formula, method, remark, energy of the Re–vacancy complex on Ir sites above the most stable Re configuration there [eV]
lattice diffusion of Re in Ir, RPBE, the same calculation in r2SCAN missed its lab check; not relaxed in its magnetic state, 1.53